Calculated properties

Na4AlNH4 (P4/mmm, tetragonal) was studied in r2SCAN+rVV10, where its magnetization M equals 0.00 μB/atom.
Within r2SCAN meta-GGA, La2Be2GeSi (Imm2, orthorhombic) (remark: the magnetic order is undecided) is found to have a magnetization M of 0.23 μB/atom.
Be3P2 (Pn-3m, cubic) was studied in r2SCAN+rVV10, where its magnetization M equals 0.00 μB/atom.
Within r2SCAN meta-GGA, K2Na3B3 (P4/mmm) is found to have a magnetization M of 0.00 μB/atom.
Within r2SCAN meta-GGA, NiPd3Se (P2_1, monoclinic) (remark: the magnetic order is undecided) is found to have a magnetization M of 0.02 μB/atom.
LaNiInRuO6 (R3) was studied in r2SCAN+U, where its magnetization M equals 0.00 μB/atom.
Within r2SCAN+rVV10, LaScC2 (Pm, monoclinic) (remark: the magnetic order is undecided) is found to have a magnetization M of 0.09 μB/atom.
Within r2SCAN+rVV10, PtO(SO4) (P21/c) is found to have a magnetization M of 0.00 μB/atom.
CuGa2RhS5 (P1) was studied in r2SCAN+rVV10, where its magnetization M equals 0.00 μB/atom.
Within r2SCAN meta-GGA, InMoO (P-3, trigonal) is found to have a magnetization M of 0.00 μB/atom.
Sr2IrSiSe6 (P-1, triclinic) was studied in r2SCAN meta-GGA, where its magnetization M equals 0.00 μB/atom.
Within r2SCAN+rVV10, WOSe (Pnma, orthorhombic) is found to have a magnetization M of 0.00 μB/atom.